Calculated properties

Crystal; System; Method; Remark; Binding energy of the Pd 3d5/2 photoemission line (zero at the Fermi level, calibrated using one measured line) [eV]; ΔBE(Pd 3d5/2) vs. the substrate peak [eV]
clean Pd(111); "surface Pd atom (bonded to 9 Pd, and to C and Mo of the adsorbate; 0.1 Å above the adsorbate-free surface's top heavy atom) beside intact adsorbed Mo(CO)6, adsorbed at an areal density of 0.95/nm²"; RPBE ΔSCF on r²SCAN+rVV10 geometries; "its lab check passed, but had no case like this; at best metastable, as a reacted form is lower"; 335.72; 0.63